First-principles data

Calculations on an In atom (bonded to 6 O; 3.86 Å from the defect) at interstitial H (charge -1; as a hydroxyl; nearest metals In at 2.4 Å, In at 2.5 Å, In at 2.6 Å, Zn at 2.6 Å and In at 2.9 Å) in In-Zn-O in the amorphous phase (In:Zn at. ratio 2:1) with LAK on r2SCAN geometries (remark: such values missed their lab check, which had only other elements; a learned potential made the glass; the structure isn't a minimum in HSE06; it may ionize in a larger cell; metals trap two of the electrons, and in HSE06 such forms are almost never as stable as charge +1; includes a lasting rearrangement of the glass) yield a ¹¹⁵In quadrupolar coupling constant C_Q of -274 MHz.

With DFT (r2SCAN), we obtain for an In atom (neighbours O at 2.02, 2.08, 2.13, 2.14 and 2.27 Å; nearest metal Zn at 3.02 Å; 1.92 Å from the defect) at an O vacancy (charge +2; the missing O was bonded to 3 In; nearest metals In at 1.9 Å, In at 2.1 Å, In at 3.0 Å, In at 3.6 Å and In at 3.7 Å) in In-Zn-O in the amorphous phase (In:Zn at. ratio 5:1) (remark: such values missed their lab check, which had only other elements; a learned potential made the glass; includes a lasting rearrangement of the glass) a ¹¹⁵In quadrupolar coupling constant C_Q of -199 MHz and a quadrupolar asymmetry parameter ηQ of 0.52.